DFT results

Task: estimate the r2SCAN result for the 13 non-hydroxyl O atoms (those within 4 Å of the defect) at interstitial H (charge +1; as a hydroxyl; nearest metals Zn at 2.4 Å, Ga at 2.5 Å, Ga at 2.5 Å, In at 2.7 Å and In at 2.8 Å) in amorphous In-Ga-Zn oxide (In:Ga:Zn = 1:4:1) (remark: not checked against measurements; a learned potential made the glass; without the cell's charged background, about 0.2 eV higher per unit of positive charge).
Answer: average initial-state O 1s BE shift vs. the same atoms in the defect-free cell 0.17 eV